Task: estimate the DFT (r2SCAN) result for RhCo3N (Pm-3m).
Answer: net moment 1.31 μB per atom

Task: estimate the DFT-PBEsol result for PrPtPdAl (P63mc).
Answer: net moment 0.56 μB per atom

Q: What does DFT-PBEsol give for CoFe5 (Amm2) (under uniaxial strain of +2.4% in the [100] direction) (remark: doubtful)?
A: The net moment is 0.09 μB per atom.

Q: What does DFT-PBEsol give for FeCo9Ni2 (P3m1)?
A: The net moment is 1.52 μB per atom.